First-principles data

Sr2CaMoO6 (Fm-3m) / r²SCAN (remark: has imaginary modes; without LO-TO splitting) / ω_max(Γ): 858 cm^-1
Eu3As2S8 (R-3c) / r2SCAN+rVV10 / averaged Eu self-IFC: 72 N/m / averaged As self-IFC: 301 N/m / averaged S self-IFC: 107 N/m
Sr10(PO4)6S (P-3) / r²SCAN / rms atomic displacement of strontium per Cartesian direction at 0 K: 0.042 Å / rms atomic displacement of phosphorus per Cartesian direction at 0 K: 0.042 Å / rms atomic displacement of oxygen per Cartesian direction at 0 K: 0.063 Å / rms atomic displacement of sulfur per Cartesian direction at 0 K: 0.054 Å
Hf3SnO8 (P2) / r²SCAN (remark: signs depend on the cell's orientation) / r22: 1.49 pm/V / r63: -0.65 pm/V / r43: 0.44 pm/V / r32: 0.38 pm/V / r12: -0.34 pm/V / r61: 0.20 pm/V
Zn2PtO4 (Imma), at 600 K / r²SCAN / phonon frequency below which 50% of the heat is carried: 54 cm^-1 / phonon frequency below which 90% of the heat is carried: 160 cm^-1
dipotassium telluride (K2Te) (Fm-3m) / r2SCAN+rVV10 (remark: without LO-TO splitting) / ω_max(Γ): 115 cm^-1
Sc2In4O9 (P-3c1), electron carriers / HSE06 with spin–orbit coupling / thermopower S with 1e+18 carriers/cm³ at 900 K: -495 μV/K / thermopower S with 1e+19 carriers/cm³ at 900 K: -300 μV/K / thermopower S with 1e+20 carriers/cm³ at 900 K: -126 μV/K
InGa3N4 (Cm) / r²SCAN / root-mean-square displacement of nitrogen atoms along a at 298 K: 0.066 Å / root-mean-square displacement of nitrogen atoms along b at 298 K: 0.066 Å / u_rms,∥c(N, 298 K): 0.066 Å